Computed values

According to SevenNet-l3i5 (machine-learned potential), HfTa2NbC3 [R3m] (remark: without LO-TO splitting) has a highest Γ-point phonon frequency of 615 cm^-1.
At the PBEsol+D3 level, monoclinic C3BrN [P2_1/m, No. 11] (remark: doubtful) shows a directionally averaged hole effective mass (harmonic mean) of 1.142 m₀.
According to optB86b-vdW, orthorhombic CH3SiNO [Pnma, No. 62] has a calculated E_g^dir of 5.745 eV.
According to r²SCAN, Nb6Mo [C2/m] has an average DOS within approximately ±0.2 eV of the Fermi level of 1.179 states/eV per atom.
According to MACE-MPA-0 (machine-learned potential), tetragonal Cu2FeAl2 [I4/mmm, No. 139] has an E_f of -0.28 eV atom⁻¹.
At the PBEsol+DMFT level, Ta2MoSi2C5 [P3m1] shows a maximum dynamically screened moment of a d shell in the paramagnetic state of 0.238 μ_B, a max. instantaneous d moment of 1.764 μ_B and a quasiparticle mass enhancement factor m*/m_b of 1.067.
At the PET-OMat-S (machine-learned potential) level, tetragonal In6Co [P4/mmm, No. 123] (uniaxial strain ε = +2% along [100]) shows a strain energy per atom of 0.940 meV/atom and an applied uniaxial stress (σ > 0 for tension) of 0.623 GPa.
At the HSE06+D3(BJ) level, monoclinic C2H5N7O4 [P2_1/c, No. 14] (P = 1.5 GPa) shows a lowest zone-centre optic mode frequency (negative when imaginary) of 46.75 cm^-1.
At the LDA level, monoclinic Al2Rb2As2O [C2/m, No. 12] shows a m_e* of 0.33 m₀.
At the LAK level, Ta4MoSi3 [Cmmm] (at 2 GPa) shows an average DOS within approximately ±0.2 eV of the Fermi level of 0.511 states/eV per atom.
At the PBEsol level, ScB3N4 [Amm2] (Ima2 order) shows a median photon energy of the optical transitions of 3.925 eV.
According to r²SCAN, orthorhombic GaInPSb [P222_1, No. 17] (ε_biax = +2% in the (001) plane) has a lattice parameter along the a axis of 6.135 Å, a cell length b of 6.157 Å, a cell parameter along the c axis of 5.869 Å, a volumetric mass density of 5.053 g/cm^3, an avg. NN distance r_NN of 2.546 Å and a d_min(Sb–first shell) of 2.659 Å.
At the PBEsol level, hexagonal Al3PtTi2 [P6_3/mmc, No. 194] (ε_biax = +2% in the (0001) plane) (remark: doubtful) shows a net magnetic moment μ of 0.14 Bohr magnetons per atom.
According to r²SCAN+D3(BJ), triclinic C10H8Br2Cl2N2Pd [P-1, No. 2] has a distance from H to its farthest first-shell neighbor of 1.081 Å.
According to r²SCAN, orthorhombic AuNi2La2 [Cmmm, No. 65] (ε_biax = -1.6% in the (001) plane) has an average DOS within approximately ±0.2 eV of the Fermi level of 0.766 states/eV per atom, a strain energy per atom of 4.034 meV/atom and a half-trace of the in-plane stress tensor (compression negative) of -1.944 GPa.
At the PBEsol level, La2ScTe [Cmme] shows a cell volume per atom of 31.9 Å^3/atom.
At the SCAN+rVV10 level, tetragonal CoZrGe2 [P4/nmm, No. 129] shows a calculated E_gap of 0.00 eV.
Experimentally, unstrained SrRuO3 (Pnma) has a saturation moment per atom of 0.32 μB. At the r²SCAN level, SrRuO3 [I4/mcm] (+2.4% biaxial strain in the (100) plane) shows a net magnetic moment μ of 0.41 Bohr magnetons per atom.
At the PBEsol level, monoclinic Al2Sc2YN5 [C2/m, No. 12] shows a directionally averaged hole effective mass (harmonic mean) of 0.459 m₀.
According to PBEsol, monoclinic Co2Cr [Cm, No. 8] has a cell volume per atom of 10.3 Å^3/atom.
According to r²SCAN, triclinic C4H10Se [P1, No. 1] (+1.5% (010) biaxial strain, out-of-plane dimension fixed) (remark: doubtful) has a m_e* of 1.04 m₀.
At the PET-OMat-S (machine-learned potential) level, tetragonal BiCdBaNa [P4/nmm, No. 129] (remark: without LO-TO splitting) shows a highest Γ-point phonon frequency of 122 cm^-1.
According to PBEsol, orthorhombic Pt5IrWTa [Amm2, No. 38] has an average DOS within approximately ±0.2 eV of the Fermi level of 0.642 states/eV per atom, a G_H of 114.7 GPa, an E_Hill of 306.6 GPa, a Hill-averaged Poisson ratio of 0.336, an isotropic aggregate V_P of 4.695 km/s and a polycrystalline shear wave velocity of 2.334 km/s.
According to rev-vdW-DF2, trigonal SnHf2S4Se2 [P3m1, No. 156] (ε_biax = -0.75% in the (0001) plane) has a strong-absorption onset (α = 10 μm⁻¹) of 1.695 eV, a reflectivity R(λ = 589 nm) of 40.14 %, a n(589 nm) of 3.912, an extinction coefficient k at 589 nm of 1.419, a n(193 nm) of 2.011 and an extinction coefficient k at 193 nm of 2.515.